Q: What does DFT (PBEsol) give for the point defect H_i in w-indium nitride (charge +1) (remark: from a small supercell, whose images affect the defect strongly)?
A: The distance from H to N (the nearest N) is 1.05 Å, the distance from H to In (the 3 nearest In) is 2.28 Å and the distance from H to N (the 2nd to 3rd nearest N) is 2.61 Å.